Formula & Space group & Case & Functional & Remark & Result \\
\hline
1st TS for Si-Ge cleavage with HF$_2$⁻(aq) as the etching species and the SiF$_3$-GeH$_3$ cluster standing in for SiGe & - & 3 further explicit waters, etchant at 1 mol/L, associative path; at this point: Si-F forms & ωB97M-V/SMD//B3LYP-D4 & - & Wiberg bond index of the Si–Ge bond to the leaving group 0.93; intrinsic atomic orbital (IAO) charge on the Si center 1.67 e; IAO charge on the leaving Ge 0.19 e; forming-bond Si–F Wiberg index 0.15 \\
MoSi$_2$ (molybdenum disilicide) & I4/mmm & $\mathrm{Zn_{Si}}$ center, chemical potentials bounded by the elemental phases or spontaneous vacancy formation, competing compounds not considered & r²SCAN & not checked against measurements; may not be converged with the cell's size & Zn impurity formation energy in the Mo-rich limit, referenced to bulk Zn 0.20 eV; Zn impurity formation energy in the Si-rich limit, referenced to bulk Zn 0.91 eV \\
H_i in amorphous InGaZnO$_4$ generated with a cooling rate of 270 K/ps & - & averaged across sites, E$_F$ at the CBM, relative to half the H$_2$ energy & HISS & a learned potential made the glass; not checked against measurements; some of its traps are shallow in r2SCAN, and may ionise in a larger cell & E^f (q = -1) 0.12 eV \\
diamond cubic silicon & Fd$\bar{3}$m & vanadium at an interstitial site, charge state +2, 3 unpaired electrons, free-carrier scattering neglected & r2SCAN + T-matrix and Boltzmann transport & this method missed its lab check on dopants that give free carriers; leaves out scattering by the defect's spin or reorientation & concentration of defects at which the phonon thermal conductivity at 300 K falls by 10% 1.2e+19 cm^-3; concentration of defects at which the phonon thermal conductivity at 300 K falls by 50% 1.7e+20 cm^-3 \\
rutile-phase TiO$_2$ containing 2 Y in place of Ti and 2 F in place of O per 8 formula units & - & minimum-energy configuration among those tried, relaxed to σ = 0, SG P1, ideal rutile axes a ≤ b, one domain, 0 K, constant strain & GGA-PBEsol & the same calculation in r2SCAN+rVV10 missed its lab check; the rutile cell is partly reconstructed; undoped rutile TiO2 comes out much too soft & smallest principal component of the static permittivity tensor 11.9; intermediate principal static dielectric constant 39.7; largest principal static dielectric constant 42.5 \\
Ni$_2$Si (dinickel silicide) & Pnma & oxygen diffusing interstitially, at the top of the highest barrier on the 3D diffusion pathway, 1 Si and 2 Ni neighboring O & r²SCAN & - & QTAIM atomic charge q(O) -1.38 e; oxygen atomic volume V from Bader partitioning 8.7 Å3 \\
amorphous SiBCN network in which 8% of the atoms are hydrogen (simulation cell Si$_{28}$B$_{24}$N$_{54}$C$_8$H$_{10}$) & - & one H2O molecule, diffusion bottleneck in a single cell, its center 1.7 Å from the closest atom of the guest-free glass, closest contact d(O–B) = 1.63 Å & rev-vdW-DF2 on r2SCAN+rVV10 geometries & not checked against measurements; the glass is a bond-switching model; for the intact gas, which may also react with the glass; the gas only turns or shifts at the saddle & gas permeation barrier, taken as the maximum insertion energy along the easiest path through the glass with respect to the free gas 0.33 eV; diffusion activation energy E$_D$ (maximum along the most favourable pathway through the glass, measured from the most stable site) 1.44 eV \\
HfO$_2$/In-terminated InP(001) & - & model's 10 In atoms bonded to two O and two P in the InP in a stack & PBEsol on HSE06 geometries & atoms' shifts narrowly missed their lab check; one small model of the interface & mean initial-state In 3d core-level shift (CLS), referenced to the average BE inside the InP -0.23 eV; minimum initial-state In 3d core-level shift relative to the mean line inside the InP -0.37 eV; max. initial-state In 3d CLS (vs. InP-interior average) -0.12 eV \\